Crystal; System; Functional; Remark; Energy of the parent bulk crystal relative to the bulk monoclinic (P21/c) phase [meV per cation]
a free-standing (011) film of 8 cation layers cut from polar orthorhombic (Pca21) Hf0.5Zr0.5O2; polar axis c, Hf and Zr in alternate planes, with 3 × (O added as a peroxide) on each face per 37 Å² cell; one-shot HSE06 on r2SCAN+rVV10 orbitals and geometries; not checked against measurements; 66.1